First-principles data

trigonal MnLiK₂H₆ (space group P3̄m1); r2SCAN + spin-orbit coupling; orbital moments (spins along c, Mn): -0.008 μB; orbital moments (spins along a, Mn): 0.016 μB
PdAu3Ga3 (space group C2/m); r2SCAN; field gradient's asymmetry (Pd): 0.12